DFT results

Compound, Symmetry, Case, Theory, Remark, Result, lab value
Ga4AlSb5, R3m, -, PET-OMat-S+D3(BJ) (machine-learned potential), -, bulk modulus B0 49 GPa, -
NiRuSi4, P4/mmm, "neutral vacancy on the Ni sublattice, 24-atom cell, from the pure elements", SevenNet-0 (machine-learned potential), -, E_form 1.71 eV, -
zinc oxide, -, "(10-10) surface plane, 8.5 Å film", r2SCANh+D4, -, calculated minimum direct energy gap 2.251 eV, bulk ZnO (P63mc): band gap = 3.2 eV (300 K)
Ga2La, Imma, "(001) surface plane, 4.2 Å film", r2SCAN+D3(BJ), -, electronic DOS in a window of about ±0.2 eV centered on the Fermi energy 0.957 states/eV per atom, -
Nb2VTiO8, Immm, -, SevenNet-0 (machine-learned potential), -, isotropic shear modulus μ (Hill approximation) 57.60 GPa; Hill-averaged Young's modulus 154.0 GPa; frequency of the highest optical mode at Γ in the computed cell 643.4 cm^-1; formation energy referenced to the Cmmm phases of VNbO4 and TiNbO4 -22.16 meV/atom; polycrystalline Poisson's ratio ν (Hill average) 0.337; longitudinal sound speed in the polycrystalline material 6.917 km/s, -
rock-salt ScSe, Fm-3m, -, DFT (PBEsol), -, electronic DOS in a window of about ±0.2 eV centered on the Fermi energy 0.587 states/eV per atom; Fermi-surface average of vF 6.721 10⁵ m/s, -
Cd5SSe4, Imm2, -, r2SCAN meta-GGA, -, direction-averaged hole mass mh (harmonic mean) 0.258 m₀, -
CaGa3Si, I4mm, "(100) surface, 4.5 Å film", DFT (PBE), -, average nearest-neighbor distance 2.729 Å; film thickness measured between the outermost atomic centers 2.663 Å; minimum interatomic distance 2.563 Å, -
hexagonal nickel antimonide, -, "(10-10) surface plane, 10.3 Å film", PET-OMat-S (machine-learned potential), -, surface energy per unit area 0.89 J m⁻², -
SnGeSb4Se4Te4, Cm, "free-standing 2D crystal, 1 layer", rVV10, -, cleavage energy 0.46 J m⁻², -
NbHfC2, -, "(11-20) surface slab, about 8 Å thick ({110} on the underlying cubic axes)", DFT (PBE), -, electron work function 3.60 eV, -
Pb3Y, Pm-3m, "(111) surface plane, 14.1 Å film", DFT (PBE), -, average nearest-neighbor distance 3.285 Å; film thickness measured between the outermost atomic centers 11.45 Å; minimum interatomic distance 3.215 Å, -
Ta2Se3S, P3m1, "neutral vacancy on the Ta sublattice (next to 6 Se), 24-atom cell", r2SCAN meta-GGA, -, electronic DOS in a window of about ±0.4 eV centered on the Fermi energy 0.481 states/eV per atom, -
gallium phosphate, I-4, -, PW91, doubtful: it includes the strain energy of another functional's geometry, ΔEf -2.05 eV per atom, "GaPO4 (trigonal, P3121): formation enthalpy = -1413 kJ/mol"
WMoTe4, Pmn21, -, rev-vdW-DF2, -, cell volume per atom 26.8 Å³/atom, -
Si2CGe, Pmn21, "(100) surface plane, 6.9 Å film", DFT-LDA, -, ionization potential (IP) 5.04 eV, -